DFT results

- orthorhombic Si2Ti (Cmcm, no. 63), Sc diffusion by exchange with a vacancy, on the Ti site, paired with a V_Ti, axes a < c < b, rich limits from the pure elements or spontaneous vacancy formation, competing phases ignored: optB86b-vdW on r2SCAN geometries (remark: the same calculation in r2SCAN missed its lab check; an upper bound; diffusion in real samples may be far faster) activation energy of diffusion with equilibrium vacancies, Ti-rich 7.72 eV, activation energy of diffusion with equilibrium vacancies, Si-rich 6.02 eV